| Formula | Symmetry | Case | Functional | Remark | Magnetic moment per atom [μB/atom] |
|---|---|---|---|---|---|
| NbVO4 | Cmmm | +2.25% uniaxial deformation along [001], cell otherwise fixed | HSE06 | - | 0.33 |
| Gd3Ru8C6 | Fmmm | - | PBE+U | - | 1.25 |
| VMn2Hf | Fm-3m | - | PBE | - | 0.12 |
| RbLaV2O7 | P4/mmm | - | PBE+U | - | 0.00 |
| Cr2WMoN4 | Pmm2 | ε_biax = -0.75% in the (001) plane | PBE | - | 0.27 |
| ZrCo3P2 | P6/mmm | - | PBE | doubtful | 0.19 |
| PdFe2Co | P3m1 | - | r2SCAN+rVV10 | - | 2.02 |
| CrCoI4 | Cmmm | at 2 GPa | PBEsol | - | 0.17 |
| FeCoW2O8 | P2 | ε_biax = +2% in the (001) plane | PBE | - | 0.58 |
| RbV3O6F | R-3 | - | PBE+U | - | 0.27 |
| CrTiZrN3 | Imm2 | +2% biaxial strain in the (001) plane | PBE | - | 0.36 |
| TiSiCSn | R3m | - | r2SCAN+rVV10 | - | 0.13 |
| CoNi2Si | Fm-3m | - | AM05 | - | 0.28 |
| Sb2RuFeO6 | C2/m | at 20 GPa | HSE03 | doubtful | 0.27 |
| cubic SrVO3 | Pm-3m | -1.5% biaxial strain in the (110) plane | PBE | doubtful | 0.07 |
| Cu2NCl | P3m1 | - | PBEsol | - | 0.16 |